Q: What does DFT (LDA) give for the Vac$_{\mathrm{Ti}}^{0}$ defect in TiCs$_2$Br$_5$I (I4mm) (pure-element reservoirs, 36-atom supercell) (remark: doubtful: it includes the strain energy of another functional's geometry)?
A: The ΔE$_f$ is 5.81 eV.

Q: What does vdW-DF-cx give for the Vac$_{\mathrm{Ge}}^{0}$ defect (next to 8 Ti and 2 W) in WTi$_4$Ge$_3$ (C2/c) (pure-element reservoirs, 32-atom supercell) (remark: doubtful: it includes the strain energy of another functional's geometry)?
A: The ΔE$_f$ is 3.95 eV.

Q: What does DFT-r2SCAN give for a neutral H interstitial in RbCrCl3 (C2/c) (40-atom cell, from the pure elements) (remark: not the ground state)?
A: The ΔE$_f$ is 0.83 eV.

Task: estimate the DFT-r2SCAN result for the Vac$_{\mathrm{Rb}}^{0}$ defect in ReRb$_2$FCl$_5$ (I4mm) (pure-element reservoirs, 36-atom supercell) (remark: doubtful: the cell's symmetry or starting geometry may have kept it from a lower structure).
Answer: ΔE$_f$ 4.56 eV